First-principles data

r²SCAN+rVV10 gives PtZrSe4 in P2/c a magnetization M of 0.00 μB per atom. HSE06 predicts that NaCuTe in No. 62 has a magnetization M of 0.00 μB per atom. r²SCAN predicts that ZrPtSn in No. 62 has a magnetization M of 0.00 μB per atom. r²SCAN gives Sc3IF8 in No. 123 a magnetization M of 0.00 μB per atom. r²SCAN+rVV10 predicts that NaTlRe2O8 in No. 164 has a magnetization M of 0.00 μB per atom. vdW-DF-cx gives ThBeSiC2 in P3m1 a magnetization M of 0.00 μB per atom. r²SCAN+rVV10 predicts that SiHF in No. 62 has a magnetization M of 0.00 μB per atom. r²SCAN gives LaSnH in No. 63 a magnetization M of 0.00 μB per atom. r²SCAN predicts that KNi2Sb2 in No. 139 has a magnetization M of 0.00 μB per atom. r²SCAN gives TmZn2 in No. 74 (remark: 4f moments left out) a magnetization M of 0.00 μB per atom. r²SCAN+rVV10 gives BaIn2Te in Cmcm a magnetization M of 0.00 μB per atom. r²SCAN gives VBe4C3 in R-3m (remark: the magnetic order is undecided) a magnetization M of 0.09 μB per atom. r²SCAN+rVV10 predicts that RbICl2 in No. 205 has a magnetization M of 0.00 μB per atom. r²SCAN predicts that L12 MgAg3 has a magnetization M of 0.00 μB per atom. r²SCAN predicts that L10 PtHg has a magnetization M of 0.00 μB per atom. r²SCAN+rVV10 gives SrGeSeS in No. 26 a magnetization M of 0.00 μB per atom. r²SCAN gives Ti2Nb12Cu in I4/mmm a magnetization M of 0.00 μB per atom. rev-vdW-DF2 gives AuCl in No. 141 a magnetization M of 0.00 μB per atom. r²SCAN+rVV10 predicts that Ba3PbSe4 in No. 221 has a magnetization M of 0.00 μB per atom. r²SCAN+rVV10 gives high carnegieite (NaAlSiO4) a magnetization M of 0.00 μB per atom. r²SCAN predicts that HgMoO4 in I41/a has a magnetization M of 0.00 μB per atom. r²SCAN predicts that Li2UO4 in No. 55 has a magnetization M of 0.00 μB per atom. r²SCAN gives SrNbN2 in P4/nmm a magnetization M of 0.00 μB per atom. r²SCAN predicts that Li2CaSiO4 in No. 121 has a magnetization M of 0.00 μB per atom. r²SCAN+rVV10 predicts that RaPoO3 in No. 14 has a magnetization M of 0.00 μB per atom. r²SCAN predicts that Sr2BiH in P4/nmm has a magnetization M of 0.00 μB per atom. r²SCAN predicts that Zr2PdH2 in No. 139 has a magnetization M of 0.00 μB per atom. r²SCAN predicts that kappa-Na2Si2O5 has a magnetization M of 0.00 μB per atom. r²SCAN gives Li2BeCl4 in No. 31 a magnetization M of 0.00 μB per atom. r²SCAN+D4 gives GaTeCl in P63mc a magnetization M of 0.00 μB per atom. r²SCAN predicts that Ti4Hg2ON in No. 164 has a magnetization M of 0.00 μB per atom. r²SCAN predicts that SrOBr2 in No. 160 has a magnetization M of 0.00 μB per atom.